Simulation summary

Compound & Space group & Method & Result \\
\hline
tetragonal Zn$_{3}$P$_{2}$S$_{8}$ & P-4n2, #118 & r²SCAN & root-mean-square displacement of zinc along the c axis at 298 K 0.120 Å; √⟨u_⊥c²⟩ of Zn at 298 K 0.111 Å; root-mean-square displacement of phosphorus along the c axis at 298 K 0.093 Å; √⟨u_⊥c²⟩ of P at 298 K 0.094 Å; root-mean-square displacement of sulfur along the c axis at 298 K 0.121 Å; √⟨u_⊥c²⟩ of S at 298 K 0.105 Å \\
B2 RhGa & - & HSE06 + spin-orbit coupling & intrinsic carrier concentration n$_{i}$ at T = 300 K 4.4e+21 cm^-3; intrinsic carrier concentration n$_{i}$ at T = 600 K 4.4e+21 cm^-3; intrinsic carrier concentration n$_{i}$ at T = 900 K 4.4e+21 cm^-3 \\